{"formula": "pseudomorphic Si0.5Ge0.5 on Si(001)", "case": "Ge atom (bonded to 3 Si at 2.40 to 2.49 Å; 2.1 Å from the defect's centre; 7.8 Å into the Si0.5Ge0.5 from the other interface) at a Si vacancy (charge -1; spin moment 1 μB; 7.7 Å into the Si0.5Ge0.5 from the interface) in a stack", "xc": "PBEsol ΔSCF on HSE06 geometries", "remark": "atoms' shifts narrowly missed their lab check; one small model of the interface", "initial-state term of ΔEB(Ge 2p) relative to the same atom in the defect-free model [eV]": -0.53, "final-state component of the Ge 2p CLS vs. the same atom in the defect-free cell [eV]": -0.21}